compound  space group  case  functional  remark  electron band mass [m0]
CCl2F3I  Cmce, orthorhombic  +1.2% [001] uniaxial strain  rev-vdW-DF2  -  3.03
C4H7BrAtNS2  Cc, monoclinic  -  DFT-PBEsol  doubtful: the cell isn't fully relaxed  3.56
C7H5Br2NO2  P-1  -  PBEsol+D3  doubtful  6.67
HfTiSi2C4  P3m1  -  DFT-PBEsol  -  0.59